First-principles data

BeSiN2 (Pca21) / DFT-LDA (remark: doubtful: it includes the strain energy of another functional's geometry) / formation energy from the elements: -1.5 eV/atom
monoclinic Ca2 O8 Sn1 Ti2 (C2/m) / DFT (PBEsol) / bulk modulus: 129 GPa
orthorhombic C2 Ge1 Si3 (Cmc21), uniaxially strained by -0.5% along [100] / HSE06 hybrid DFT / electron effective mass: 0.29 m_e
cubic Co2 Mn1 Pb1 (Fm-3m) / DFT (PBEsol) / average DOS within approximately ±0.2 eV of the Fermi level: 0.378 states/eV per atom / mean Fermi speed: 5.136 10⁵ m/s / spin polarisation of the electronic states near the Fermi level: 62.68 % / maximum atom-resolved spin moment: 3.119 μB